DFT results

With DFT-PBEsol, we obtain for Sr2AlAu (space group Amm2) a mean atomic volume of 30.5 A^3/atom.
Calculations on Al1 As1 B1 Ga1 In1 N3 (space group P1) with DFT-PBEsol yield a mean atomic volume of 12.6 A^3/atom.